{"compound": "Si2CN4", "space_group": "#41", "system": "titanium substitutional on carbon (Ti_C)", "method": "r²SCAN with HSE06 band edges", "remark": "less sure for a partly filled d or f shell; an unsure finite-size correction; the carriers may be the host's own; a charge may not be stable; the host's gap may be too narrow; this method missed its lab check", "ε(2-/3-) − E_v [eV]": 5.17, "E_c − ε(2-/3-) [eV]": 0.60}
{"compound": "OH-terminated α-cristobalite SiO2(101) with 4.9 single Si-OH groups per nm²", "system": "band of the O-H stretch of OH bonded to Hf and Si (one mode per cell) at the reacting site after the step Hf-O-H* + SiH(NMe2)3 → Hf-O-SiH(NMe2)2* + HNMe2 (earlier: HfCl4 binds at O-H and loses Cl as HCl, then H2O replaces the grafted group's Cl with OH, releasing HCl (three times)), 1.6 nm² cell", "method": "r²SCAN+rVV10", "remark": "such values missed their lab check in r2SCAN+rVV10; the product may have lower forms", "ω_harm [1/cm]": 3690, "0→1 transition wavenumber (Morse oscillator estimate) [1/cm]": 3499, "harmonic frequency of the deuterated isotopologue (D replacing H) [1/cm]": 2686}
{"compound": "hydroxylated (-111) surface of monoclinic ZrO2 with 4.5 bridging OH groups per nm²", "system": "N atom (in C3H9NOZr; bonded to 2 C and Zr) of the adsorbed product of the step (O)2Zr(NEtMe)2* + H2O → (O)2Zr(NEtMe)(OH)* + HNEtMe (earlier: Zr(NEtMe)4 binds at O-H and loses NEtMe as HNEtMe, then the grafted group loses NEtMe as HNEtMe to another O-H), coverage 0.75 per nm²", "method": "r²SCAN+rVV10", "remark": "the product may have lower forms", "bond distance R(N–C) [Å]": 1.45, "bond distance R(N–Zr) [Å]": 2.05, "z coordinate relative to the highest non-hydrogen atom of the slab without adsorbate [Å]": 2.9}
{"compound": "HfSiO4", "space_group": "#141", "system": "iron substitutional on hafnium (Fe_Hf), charge 0, spin 3, about C1 symmetry, nucleus: Hf with 8 O at 2.07 to 2.29 Å, 3.83 Å from the atom with the most spin", "method": "PBEsol on HSE06 geometries", "remark": "hardly checked against measurements for such a metal; the ground state is unsure; not a gapped ground state in this method; the isotropic part lacks core polarization", "isotropic component of the ¹⁷⁷Hf hyperfine tensor [MHz]": -1.93, "axial part (A∥ − A_iso)/2 of the ¹⁷⁷Hf hyperfine tensor [MHz]": -0.12}
{"compound": "vacancy on the Si site near the SiO2-on-4H-SiC(11-20) interface", "system": "5.3 Å into the 4H-SiC from interface 1, at a site bonded to 4 C", "method": "HSE", "remark": "one site in one model; a metastable level; the defect moves or rebonds away from this site; this method missed its lab check", "0/-1 CTL referenced to the VBM of amorphous SiO2 [eV]": 4.36, "energy from the 0/-1 transition level up to the amorphous SiO2 CBM [eV]": 3.11}
{"compound": "amorphous In-Ga-Zn oxide (In:Ga:Zn = 1:3:2)", "system": "O atom (bonded to 3 Ga; 2.70 Å from the defect) at interstitial H (charge -1; as H on metal; nearest metals Ga at 1.8 Å, In at 2.1 Å, Ga at 2.5 Å, Zn at 2.6 Å and Ga at 2.6 Å)", "method": "r²SCAN", "remark": "such values missed their lab check; a learned potential made the glass; usually not the lowest form at this charge", "¹⁷O quadrupolar coupling constant C_Q [MHz]": 5.99, "asymmetry parameter η of the electric field gradient tensor": 0.32}
{"compound": "amorphous In2O3 (a-In2O3)", "system": "In atom (bonded to 6 O; 3.85 Å from the defect) at an O vacancy holding one H (charge +1; as H on metal; the missing O was bonded to 4 In; nearest metals In at 2.2 Å, In at 2.3 Å, In at 2.3 Å, In at 2.6 Å and In at 3.9 Å)", "method": "LAK on r²SCAN geometries", "remark": "such values missed their lab check, which had only other elements; a learned potential made the glass", "¹¹⁵In NQCC (C_Q) [MHz]": 178}
{"compound": "wurtzite AlN", "space_group": "#186", "system": "vacancy–zinc defect pair (V_N–Zn_Al), charge +2, atom: N with 3 Al at 1.85 to 1.88 Å and 1 Zn at 1.93 Å, 1.9 Å from the defect", "method": "r²SCAN", "net Bader charge on N in the ground state [e]": -2.19, "Bader charge difference Δq of N (defective minus pristine crystal) [e]": 0.22}
{"compound": "16-formula-unit rock-salt MgO supercell with 1 Al_Mg and 1 Li_Mg", "system": "lowest arrangement found, stress-free, space group I4/mmm", "method": "r²SCAN+rVV10", "remark": "not checked against measurements", "CN_eff(Li)": 5.8, "maximum atomic displacement of Li relative to its ideal position [Å]": 0.00, "mean Al–X distance (X = bonded atom) [Å]": 1.950, "d_min of Al bonds [Å]": 1.907, "CN_eff(Al)": 5.9, "maximum atomic displacement of Al relative to its ideal position [Å]": 0.00}
{"compound": "non-crystalline Na2Si2O5", "system": "reaction Si-O + HF → Si-F + H-O of one molecule with one Si-O bond, at one 1.61 Å bond picked as typical, with the attacked Si bonded to 4 O, and the leaving O to 2 Si at an angle of 162° to the bond", "method": "r²SCAN on r²SCAN+rVV10 geometries", "remark": "barely checked against measurements; a learned potential made the glass; other bonds change too; probably about 0.2 eV too low, to judge by coupled cluster on molecules; the search is unsure in glasses with a metal; leaves out any barrier to the bond's final parting; a higher saddle may lie on the way", "transition-state energy relative to the gas-phase molecule and pristine glass [eV]": 0.95}
{"compound": "VSi2", "space_group": "#180", "system": "disorder due to antisite defects, long-range order parameter 0.50, where 1 is ordered and 0 random, begun with parallel moments, atoms at rest, averaged over directions, two spin channels in parallel", "method": "r²SCAN + Kubo-Greenwood on PBEsol geometries", "remark": "not checked against measurements; spin mixing could raise it; the host has few or slow carriers, so it may be off severalfold; the lattice partly rebuilt itself on relaxing; a cell changed shape, which a film might not allow; this functional tends to overestimate metals' moments", "ρ_0 [μΩ-cm]": 208}
{"compound": "BN", "space_group": "#216", "system": "boron-on-nitrogen antisite (B_N), charge +3, spin 1/2, about C1 symmetry, nucleus: B with 3 N at 1.48 to 1.60 Å and 1 B at 1.67 Å, 1.67 Å from the atom with the most spin", "method": "HSE", "remark": "this charge is never the stable one; the sign means little, as η is near 1", "¹¹B nuclear quadrupole coupling eQV_zz/h [MHz]": 1.74, "η_Q": 0.93}